First-principles data

AlB3N2AsP (space group Cm) was studied in PBE (remark: doubtful: the cell and its end members may not have kept one structure), where its formation energy referenced to the Imm2 phases of AlB3N2P2 and AlB3N2As2 equals 3.887 meV atom⁻¹.